Calculated properties

With r2SCAN+D3(BJ), we obtain for monoclinic C₈H₂₀AsLiO₄ [C2/c] (remark: doubtful: two programs disagree under rVV10) a lattice parameter along the a axis of 12.83 angstrom and a unit-cell edge length b of 8.005 angstrom.
With vdW-DF3-opt1, we obtain for monoclinic CaMgZn₂Se₄ [Pm] (remark: doubtful: a label or description may not fit the structure that was computed) a calculated energy band gap of 1.3 eV.
With DFT (PBEsol), we obtain for orthorhombic NbCo₆Ag₅ [Cmmm] a magnetic moment of 0.6 μB/atom.
Calculations on A15 V3Pd [Pm-3n] with WC yield a density of states within about 0.2 eV of the Fermi energy of 1.633 states/eV per atom.